Computed values

Formula	Symmetry	Case	Functional	Remark	Result
hydroxylated m-HfO$_2$($\bar{1}$11) with 2.3 terminal and 2.3 bridging OH groups per nm²	-	band of the Hf-Cl stretch of Cl bonded to Hf (mixed with the skeletal bend at Hf bonded to two Cl and three O; 2 modes per cell) at the reacting site before the step (O)2HfCl2* + H2O → (O)2HfCl(OH)* + HCl (earlier: HfCl4 binds at O-H and loses Cl as HCl, then the grafted group loses Cl as HCl to another O-H), 1.3 nm² cell	rev-vdW-DF2	-	mean length of the stretching bonds 2.352 Å
a-InGaZnO (In:Ga:Zn = 3:2:1)	-	O atom (bonded to 4 In; 2.88 Å from the defect) at an O vacancy holding one H (charge -1; as H on metal; the missing O was bonded to 3 In; nearest metals In at 1.9 Å, In at 2.0 Å, In at 2.4 Å, In at 3.0 Å and Ga at 3.5 Å)	HSE06 on r²SCAN geometries	such values missed their lab check; a learned potential made the glass; metals trap two of the electrons, and in HSE06 such forms are almost never as stable as charge +1	quadrupole coupling C_Q of ¹⁷O -3.14 MHz
amorphous In-Ga-Zn oxide (In:Ga:Zn = 2:1:2)	-	O atom (bonded to 3 In and 1 Zn; 3.62 Å from the defect) at an O vacancy with one H 3.5 Å away (charge -1; as H on metal; the missing O was bonded to 1 In, 1 Ga and 1 Zn; the metals nearest to the vacant site are Zn at 1.7 Å, In at 1.9 Å, In at 2.4 Å, Zn at 3.3 Å and In at 3.4 Å)	DFT-r2SCAN	not checked against measurements; a learned potential made the glass; it may ionize in a larger cell; metals trap two of the electrons, and in HSE06 such forms are almost never as stable as charge +1; without the cell's charged background, about 0.2 eV higher per unit of positive charge; with the core hole its sign may differ	initial-state O 1s binding-energy shift (relative to its element's mean in the defect-free film) 0.09 eV; initial-state O 1s binding-energy shift (relative to the same atom without the defect) -0.31 eV
gallium(III) nitride	-	lithium–iron defect pair (Li$_\text{Ga}$–Fe$_\text{Ga}$), charge +1, spin 3, about Cs symmetry, nucleus: Ga with 4 N at 1.93 to 1.96 Å, 3.2 Å from the atom with the most spin, mean of 2 alike, the higher in isotropic coupling's size of 2 such	r²SCAN on HSE06 geometries	may be spin-contaminated	quadrupole coupling eQVzz/h of ⁶⁹Ga 9.87 MHz; net spin on the atom (in its Voronoi cell) 0.019 electrons
unsupported 8-cation-layer ZrO$_2$ ($\bar{1}$01) slab cleaved from the monoclinic P21/c phase	-	with 3 NH3 taken up on each face per 35 Å² cell	r²SCAN+rVV10	not checked against measurements; the lowest empty level may be a vacuum state; sensitive to the arrangement of H; the k-mesh can miss a band edge	electron affinity (mean of both faces) 0.58 eV
cubic titanium mononitride	Fm$\bar{3}$m, no. 225	brittle cleavage along a (100) sheet of Fe solutes occupying Ti lattice sites, 2.79 Fe per nm² or 1 per 4 primitive cells of the plane, neutral cell, cut between atomic planes 2.12 Å apart, with Ti and N outermost on both sides	DFT-r2SCAN	-	largest atomic magnetic moment (at a rigid opening of 2.2 Å) 3.39 μB; largest atomic magnetic moment (rigidly separated, far apart) 3.36 μB
aluminum diffusion along the Σ=5 (001) twist boundary of face-centred cubic Cu	-	-	RPBE	the same calculation in r2SCAN missed its lab check	activation energy including any defect formation (along [310]) 0.78 eV
zinc-blende ZnS	F$\bar{4}$3m, no. 216	boron interstitial migration, path: the lowest for long-range travel, charge +3	DD-r²SCAN	not checked against measurements	migration barrier 1.26 eV